## HfZrO4 (Pc, No. 7), Al_{Hf}-La_{Hf} pair, polar orthorhombic phase, Hf and Zr in alternate (001) planes, charge -1, spin 1/2, about C1 symmetry, nucleus: Zr with 7 O at 2.06 to 2.29 Å, 3.55 Å from the atom with the most spin
DD-PBE0 on HSE06 geometries results
remark: this charge is never the stable one; the isotropic part is numerically unsure by about 3 MHz; the isotropic part lacks core polarization
⁹¹Zr Fermi contact term A_iso: 3.72 MHz